Simulation summary

According to DD-PBE0, the N_O defect in a-In-Ga-Zn-O with a cation ratio of In:Ga:Zn = 4:2:3 (O site with d(O–Ga) = 1.85 Å and d(O–In) = 2.09, 2.14 Å in the defect-free cell, εF at CBM, μ = ½E(N2) and ½E(O2)) (remark: a learned potential made the glass; not checked against measurements, and a related check on crystals missed; one site in one model) has a defect formation energy, q = +1 of 6.16 eV. At the optB88-vdW//rev-vdW-DF2 level, Mo(NH)I4 adsorbed on Mo/N-terminated β-Mo2N(001) (remark: the same calculation in rev-vdW-DF2 missed its lab check; a pose with a barely broken bond is lower; close to its periodic image, so may depend on the cell's size; some starts fell apart, so it may be short-lived) shows a reaction energy to form it from solid molybdenum and gaseous HI, NH3 and H2 of -7.79 eV. According to RPBE//rev-vdW-DF2, CNH2* on TiSi2(131) (C54 phase, Si/Ti termination, cell with a < b < c) (remark: the same calculation in rev-vdW-DF2 missed its lab check) has a ΔE_form with CH4, NH3 and H2 gases as the energy reference of 1.60 eV. At the r2SCAN+rVV10//rev-vdW-DF2 level, SiF2I adsorbed on Ni-terminated δ-Ni2Si(100) (axes b < a < c) (remark: the same calculation in rev-vdW-DF2 missed its lab check; a bond is so stretched that an adsorbate may be little more than its pieces) shows an E_f (vs. HF(g), SiH4(g), HI(g), H2(g)) of -5.56 eV.